- amorphous In-Zn oxide (In:Zn = 2:1), O atom (neighbours In at 2.06 Å (which has 5 O), In at 2.09 Å (5 O), In at 2.13 Å (5 O)), defect-free, quenched sample 8: r²SCAN ΔSCF (remark: not checked against measurements; a learned potential made the glass) core-level O 1s binding-energy shift (relative to its element's mean in the defect-free film) -0.16 eV